Pd6BBi2 in Fm-3m | PET-OMAD-S (machine-learned potential) | lowest zone-center optical phonon frequency (negative if imaginary) 49.10 cm⁻¹
Fe2NiGa in I4/mmm, (100) surface, 3.5 Å film | PBEsol+DMFT | largest long-lived d-shell local moment in the paramagnetic state 2.261 Bohr magnetons | instantaneous d-shell moment (maximum over sites) 2.587 Bohr magnetons